DFT results

ZnFe2O4 (ZFO) in P21/m by r2SCAN+U -> formation energy -1.63 eV/atom [experiment: ZnFe2O4 (Fd-3m): formation enthalpy = -1169.4 kJ/mol]
KHg2AlS4 in I-42m by r2SCAN+rVV10 -> formation energy -0.81 eV/atom
Hf2Sn2N in P-3m1 by r2SCAN meta-GGA -> formation energy -0.77 eV/atom
CrB-type titanium monoboride, NM calculation by r2SCAN meta-GGA -> formation energy -0.89 eV/atom [experiment: TiB (Pnma): formation enthalpy = -160 kJ/mol (298 K)]